Simulation summary

| formula | space group | theory | result |
|---|---|---|---|
| In3AlN3P | P3m1 | RPA@r2SCAN | energy of formation -0.25 eV/atom |
| Hf2O | P-3m1 | PET-OMAD-S (machine-learned potential) | bulk modulus 166 GPa |